Simulation summary

Formula & Space group & System & Method & Remark & Result \\
\hline
bare (010) facet of the β polymorph of Ga2O3 & - & ordered monolayer of the amine C10H6F17N (R-NH2 → RNH2*, R = 1H,1H,2H,2H-perfluorodecyl), packing density 2.91 molecules/nm², 2 per supercell & r2SCAN+rVV10 on rev-vdW-DF2 geometries & not checked against measurements; the uncoated surface has a lower, rebuilt form & monolayer formation energy per molecule from the uncoated substrate and the vapor (negative values favorable) -2.68 eV \\
bare Pd(111) & - & surface Pd atom (bonded to 9 Pd, and to N of the adsorbate; 0.1 Å above the adsorbate-free surface's top heavy atom; one of 4 alike) beside the adsorbed product of the step N2H4 → NH2* + NH2* (N2H4 dissociates at its N-N bond), coverage 0.95 per nm² & r2SCAN+rVV10 & the product may have lower forms & minimum Pd–Pd bond length 2.71 angstrom; maximum Pd–Pd bond length 2.86 angstrom; surface–adsorbate Pd–N bond length 2.05 angstrom \\
gas-phase dissociation WCl5(OSiMe3) → WCl5 + OSiMe3 & - & - & ωB97M-V//ωB97X-D3(BJ) & not checked against measurements & bond dissociation energy (BDE) at 0 K 3.36 eV \\
amorphous In-Ga-Zn-O (In:Ga:Zn = 2:1:3) & - & O atom (bonded to 2 In and 1 Zn at 1.95 to 2.12 Å), non-defective cell, melt-quench realization 3 & r2SCAN & such values missed their lab check; a learned potential made the glass & nuclear quadrupole coupling constant C_Q of ¹⁷O 4.80 MHz; quadrupolar asymmetry parameter η_Q 0.62 \\
Ru(0001)-p(2×2)-O (θ = 1/4, hcp sites) & - & Ru atom (bonded to H and 5 C, and to O and 3 Ru of the surface) of intact adsorbed (benzene)(1,3-cyclohexadiene)ruthenium, coverage = 0.99/nm2 & PBEsol ΔSCF on r2SCAN+rVV10 geometries & not checked against measurements; partly dissociated, with a bond stretched by over 18%; at best metastable, as a reacted form is lower; less sure for a transition metal in a compound & core-level Ru 3d5/2 binding-energy shift (relative to Ru bonded to 10 C in gaseous Ru(C6H6)(chd), after adding the adsorbate-free surface's work function) -0.37 eV \\
HCl/Cu2O(111) (9.7 molecules nm⁻² adsorbed on the clean surface) & - & removal of one surface atom as CuCl(g), periodic surface cell, 1.24 nm² in area & HSE06//r2SCAN+rVV10 & not checked against measurements; a rebuilt layer, which a real surface needn't reach; an upper bound & ΔE_rem (minimum over sites found, any ligands supplied by the surface) 2.08 eV \\
RuAl & Pm-3m, #221 & kink in a ledge lying along [1-11] on the (110) surface plane, no reconstruction, vicinal (6 5 -2) cell with kinks every 8.6 Å along the step and 8.0 Å terraces, kink holding 0.5 more Al atoms than bulk plus terraces & PBEsol & not checked against measurements; not converged with the slab's thickness or the k-mesh; negative in at least one functional, perhaps from numerical error or the kinks' interaction; may include a rearrangement that the flat terrace's cell can't make; depends on the convention for the step's length, here its perpendicular projection & formation energy of a kink at the midpoint of the elemental chemical-potential limits -409 meV \\
polar Pca2₁ Hf0.5Zr0.5O2 with cation-site Gd and anion-site F fractions of 12.5% and 6.25% respectively & - & stress-free, Hf14Zr14Gd4O60F4 SQS supercell, one configuration & r2SCAN+rVV10 & - & effective coordination of Gd atoms 6.9; mean bond length of gadolinium atoms 2.295 angstrom; effective coordination of Hf atoms 6.7; mean bond length of hafnium atoms 2.134 angstrom; effective coordination of Zr atoms 6.7; mean bond length of zirconium atoms 2.146 angstrom \\
alpha-quartz SiO2 & - & pair made of the silicon vacancy and carbon replacing silicon (V_Si–C_Si), charge -3, spin 1/2, about C1 symmetry, nucleus: C with 3 O at 1.20 to 1.35 Å, part of the defect, 8.78 Å from the atom with the most spin & PBEsol on HSE06 geometries & HSE06, which gave the structure, may spread the hole too far & isotropic ¹³C hyperfine coupling constant 0.00 MHz; anisotropic ¹³C HFC A_aniso (A∥ = A_iso + 2A_aniso) 0.06 MHz; ∫(ρ↑ − ρ↓) dV over the atom's Voronoi cell 0.000 electrons \\
HfO2 on SiO2/Si(001) & - & O vacancy (charge +2; 1.1 Å into the amorphous HfO2 from the SiO2/HfO2 interface nearest the channel's upper face; nearest its centre are O at 2.0 Å, O at 2.2 Å and Hf at 2.3 Å) in a stack & PBEsol on HSE06 geometries & atoms' shifts narrowly missed their lab check; one small model of the interface; includes a wider rearrangement of the stack & defect-induced O 1s XPS binding energy shift in the initial-state approximation for the one atom of the lower-valued of 2 types located 2.9 Å from the center of the defect 0.27 eV; defect-induced O 1s BE shift without final-state effects (one atom 2.9 Å from the defect center, higher signed value of the 2 site types there) 0.45 eV; mean initial-state O 1s core-level shift (CLS) in binding energy due to the defect for 2 atoms at 3.0 Å from its centre 0.46 eV; defect-induced initial-state O 1s core-level shift for one atom 3.2 Å from the defect center 0.23 eV; defect-induced initial-state O 1s core-level shift for one atom 3.3 Å from the defect center 0.11 eV; defect-induced initial-state Hf 4f core-level shift for one atom 3.3 Å from the defect center 0.26 eV \\
MoC & P-6m2, #187 & F bound to the C vacancy, F with 6 Mo and 8 C neighbors, including C vacancy formation, chemical potentials from gaseous F2 for F and the pure element for C & r2SCAN+rVV10 on rescaled r2SCAN geometries & not checked against measurements & dissolution energy neglecting zero-point vibrations -0.82 eV; energy of solution corrected for zero-point vibrations using r2SCAN frequencies -0.79 eV \\
adsorbate-free Cu (111) facet & - & N atom (bonded to 2 C and Si, and to Cu of the surface) of intact adsorbed SiH3(NEt2), coverage = 1.14/nm2 & PBEsol ΔSCF on r2SCAN+rVV10 geometries & not checked against measurements & core-level N 1s binding-energy shift (relative to N bonded to 2 C and Si in gaseous SiH3(NEt2), after adding the adsorbate-free surface's work function) -0.35 eV \\